Computed values

compound; system; theory; Hirshfeld spin density on N; Hirshfeld spin population ρ_s of the C center without bonds to H; lowest net spin N_α − N_β on one CH group (Hirshfeld partitioning); highest Hirshfeld spin density on any one CH group
gaseous PhNMe2⁺; doublet, cation of: N,N-dimethylaniline; ωB97X-D3(BJ); 0.35; 0.04; -0.05; 0.26